| compound | system | theory | remark | result |
|---|---|---|---|---|
| amorphous SiO2 with 4.1 OH per nm² | reaction O-H* + SiMe3Cl → O-SiMe2Cl* + CH4 (first ligand exchange), 1.45 nm² cell | r2SCAN+rVV10 | one patch of a glass that a learned potential made | transition-state interatomic distance of the H–C bond made in the reaction 1.52 Å; transition-state interatomic distance of the Si–O bond made in the reaction 1.82 Å; TS bond length of the O–H bond that is cleaved 1.10 Å; TS bond length of the Si–C bond that is cleaved 2.11 Å; minimum possible magnitude of the imaginary frequency at the saddle point 915 cm^-1 |
| β-Si3N4(0001) with mixed NH2 (6.0 per nm²) and NH (6.0 per nm²) termination | reaction N-H* + HfCp(NMe2)3 → N-Hf(NMe2)3* + CpH (first ligand exchange), 1.50 nm² supercell | r2SCAN+rVV10 | - | transition-state interatomic distance of the H–C bond made in the reaction 1.39 Å; transition-state interatomic distance of the Hf–N bond made in the reaction 2.20 Å; TS bond length of the N–H bond that is cleaved 1.39 Å; TS bond length r(Hf–C), shortest of 5 bonds broken in the reaction 2.87 Å; length of the longest of 5 scissile Hf–C bonds in the TS geometry 4.18 Å; minimum possible magnitude of the imaginary frequency at the saddle point 1253 cm^-1 |
| amorphous Al2O3 surface bearing 7.2 OH groups per nm² | reaction O-H* + InCp → O-In* + CpH (InCp = (cyclopentadienyl)indium), surface cell area 1.11 nm² | r2SCAN+rVV10 | one patch of a glass that a learned potential made; the slab has a lower form | d_TS(H–C) of the bond formed in the reaction 1.42 Å; d_TS(In–O) of the bond formed in the reaction 2.97 Å; d_TS(O–H) of the bond cleaved in the reaction 1.23 Å; smallest of the 5 scissile indium–carbon bond distances at the transition state 2.75 Å; longest of the 5 scissile In–C bond lengths in the TS geometry 3.85 Å; lower bound on the saddle-point imaginary frequency 1048 cm^-1 |